{"compound": "Sr6Sb2AsSe", "space_group": "P21/c", "method": "r2SCAN+rVV10", "Bader partial charge averaged over Sr sites [e]": 1.37, "Bader partial charge averaged over Sb sites [e]": -2.20, "Bader partial charge averaged over As sites [e]": -2.15, "Bader partial charge averaged over Se sites [e]": -1.66}
{"compound": "hexagonal Al3Cu2Ca", "space_group": "P6/mmm, #191", "method": "DFT-r2SCAN", "EFG V_zz (Ca) [×10²¹ V/m²]": 1.41, "Ca-site field-gradient asymmetry parameter": 0.00, "magnitude of e²qQ/h at the Ca site [MHz]": 1.39, "highest NQR transition frequency for Ca [MHz]": 0.299, "EFG V_zz (Cu) [×10²¹ V/m²]": -0.90, "Cu-site field-gradient asymmetry parameter": 0.00}
{"compound": "trigonal MnHfSb2", "space_group": "P-3m1, #164", "method": "DFT-r2SCAN", "minimum manganese–antimony bond distance d_min [Å]": 2.81, "minimum hafnium–antimony bond distance d_min [Å]": 2.91}
{"compound": "monoclinic BiBaO3", "space_group": "C2/m, #12", "method": "DFT-r2SCAN", "minimum bismuth–oxygen bond distance d_min [Å]": 2.06, "minimum barium–oxygen bond distance d_min [Å]": 2.60}